We ran PET-OMat-S (machine-learned potential) on VCo$_2$Ga$_3$ (P4/mmm, #123) (remark: without LO-TO splitting) and found that its highest zone-center phonon is 264 cm-1.
We ran EAM (force field) on Pt2Ag5 (C2/m) (remark: without LO-TO splitting) and found that its highest zone-center phonon is 185 cm-1.